Computed values

r2SCAN gives Cs2Ga2O(BO3)2 (P2_1/c) a linear pressure coefficient of E_g of 125 meV/GPa, a calculated bandgap volume deformation potential α_V of -4.31 eV, a calculated change in the smallest direct energy gap per unit volumetric strain of -4.31 eV and a bulk modulus −V(∂P/∂V) of 34.5 GPa.